NaLiS [P-62m] | r²SCAN+rVV10 | shear modulus G: 30 GPa | Young's modulus of elasticity: 72 GPa
Cr1 O4 Ru1 [I4_1md, No. 109] | r²SCAN+U | shear modulus G: 83 GPa | Young's modulus of elasticity: 221 GPa